First-principles data

r2SCAN on HSE06 geometries predicts that a Sn dopant on a Zn site next to a missing Zn atom in B4 zinc oxide (charge +2, spin 1, about Cs symmetry, nucleus: Zn with 4 O at 1.97 to 1.98 Å, 3.55 Å from the atom with the most spin, mean of 2 alike) has a C_Q(⁶⁷Zn) of -0.85 MHz and a ∫(ρ↑ − ρ↓) dV over the atom's Voronoi cell of 0.002 electrons.